RPBE//r²SCAN+rVV10 gives the reaction GaCH3(g) + H* → GaH(CH3)* (insertion in a surface bond) at a surface Si atom on H-terminated Si(110) (computational cell spanning 1.25 nm^2) (remark: not checked against measurements) a binding energy of the reactant to the surface (negative if bound) of 0.15 eV and a ΔE from reactants at infinite separation to product of -0.56 eV.
RPBE//r²SCAN+rVV10 predicts that the reaction OH* + EtSH → SEt* + H2O (surface group's replacement) on amorphous SiO2 with 4.1 OH/nm² (1.45 nm² simulation cell) (remark: not checked against measurements; one patch of a glass that a learned potential made) has an E_ads of the unreacted molecule (negative = bound) of -0.13 eV, an overall reaction energy, from separated reactants to separated products of 0.70 eV, an energy change from the separated reactants to the separated products, at the energetically preferred site found of 0.55 eV, an E_rxn with the gaseous product still adsorbed, relative to the separated reactants of 0.69 eV and a desorption energy of the gas-phase product of 0.02 eV.